Computed values

Within DFT (r2SCAN), BaPd₂Sn₂ [C2/m] is found to have a lattice constant a of 11.61 Å, a lattice constant b of 4.745 Å, a lattice constant c of 4.939 Å, a density of 7.699 g/cm³, a mean distance to the nearest neighbour of 2.812 Å and a β of the conventional cell of 111.2 °.
Within DFT (r2SCAN), BaBe₂P₂ [I4/mmm] is found to have a lattice constant a of 3.750 Å, a lattice constant c of 12.87 Å, a density of 3.988 g/cm³ and a mean distance to the nearest neighbour of 2.459 Å.
GeSi₅ [Imm2] was studied in DFT (PBEsol), where its lattice constant a equals 3.868 Å, its lattice constant b equals 11.59 Å, its lattice constant c equals 5.463 Å, its density equals 2.889 g/cm³, its mean distance to the nearest neighbour equals 2.357 Å and its shortest distance from Ge to its first shell of neighbours equals 2.389 Å.
Within DFT (r2SCAN), MgH₄O₂I₂ [C2/m] is found to have a lattice constant a of 10.07 Å, a lattice constant b of 9.042 Å, a lattice constant c of 4.234 Å, a density of 2.971 g/cm³, a mean distance to the nearest neighbour of 1.447 Å and a β of the conventional cell of 114.4 °.